Computed values

When a (100)-oriented surface of HfNb2Si2 (hafnium niobium silicide) (space group P4/mbm, no. 127) (slab thickness = 13.6 Å) is calculated with vdW-DF-C09, the electronic DOS in a window of about ±0.2 eV centered on the Fermi energy is 0.642 states/eV per atom.

When Mn incorporated on the Ti sublattice (MnTi) in ilmenite TiNiO3 (Mn doping level: 7.14%) is calculated with DFT-PBEsol (remark: not the ground state), the calculated largest spacing between adjacent energy levels near the Fermi level is 0.650 eV and the calculated E_gap (HOMO-LUMO) is 0.650 eV.